{"formula": "antiferrodistortive TiSrO₃", "case": "+0.75% biaxial strain in the (110) plane", "xc": "PBEsol", "energy relative to the unstrained cell [meV/atom]": 1.504, "mean in-plane stress, positive in tension [GPa]": 2.809}
{"formula": "PdIrGe", "sg": "P4/nmm", "case": "+2% biaxial strain in the (100) plane", "xc": "PBEsol", "remark": "doubtful", "energy relative to the unstrained cell [meV/atom]": 8.606}
{"formula": "Pb₂HgMgAs₄", "sg": "I4̄", "case": "-0.5% biaxial strain in the (001) plane", "xc": "MACE-MPA-0+D3(BJ) (machine-learned potential)", "energy relative to the unstrained cell [meV/atom]": 0.127, "mean in-plane stress, positive in tension [GPa]": -0.137}
{"formula": "CuSrSe₂", "sg": "Cmcm", "case": "+2.4% biaxial strain in the (001) plane", "xc": "SevenNet-l3i5 (machine-learned potential)", "energy relative to the unstrained cell [meV/atom]": 6.008, "mean in-plane stress, positive in tension [GPa]": 1.414}
{"formula": "Pd₃Ni₃Co₂", "sg": "P2/m", "case": "+2% uniaxial strain along [010]", "xc": "SevenNet-l3i5 (machine-learned potential)", "energy relative to the unstrained cell [meV/atom]": 2.280, "uniaxial stress, positive in tension [GPa]": 2.717}
{"formula": "full-Heusler Co₂MnGe", "case": "+1.6% biaxial strain in the (001) plane", "xc": "PET-OMat-S (machine-learned potential)", "energy relative to the unstrained cell [meV/atom]": 4.408, "mean in-plane stress, positive in tension [GPa]": 3.806}
{"formula": "Ga₂Fe₅Si", "sg": "I4/mmm", "case": "+1.5% biaxial strain in the (001) plane, other dimensions held", "xc": "SevenNet-0 (machine-learned potential)", "energy relative to the unstrained cell [meV/atom]": 5.751, "mean in-plane stress, positive in tension [GPa]": 5.039}
{"formula": "Cu6MoO8", "sg": "Pm-3", "case": "-2.4% uniaxial strain along [110]", "xc": "SevenNet-0 (machine-learned potential)", "energy relative to the unstrained cell [meV/atom]": 0.521, "uniaxial stress, positive in tension [GPa]": -0.678}
{"formula": "WAlInO₆", "sg": "P3̄1c", "case": "-1.2% biaxial strain in the (11-20) plane", "xc": "MACE-MPA-0+D3(BJ) (machine-learned potential)", "energy relative to the unstrained cell [meV/atom]": 2.921, "mean in-plane stress, positive in tension [GPa]": -3.533}
{"formula": "ordered Nb₃In₀.₅Ga₀.₅", "sg": "Pm3̄", "case": "-1.2% uniaxial strain along [111]", "xc": "PET-OMAD-S (machine-learned potential)", "energy relative to the unstrained cell [meV/atom]": 0.500, "uniaxial stress, positive in tension [GPa]": -0.830}
{"formula": "Ni₄CoMn₃", "sg": "P4/mmm", "case": "-1.5% biaxial strain in the (001) plane", "xc": "PBEsol", "remark": "doubtful", "energy relative to the unstrained cell [meV/atom]": 4.446}
{"formula": "brookite TiO₂", "case": "+2.25% shear strain between [001] and [010]", "xc": "GFN1-xTB (tight binding)", "energy relative to the unstrained cell [meV/atom]": 0.928, "shear stress [GPa]": 1.383}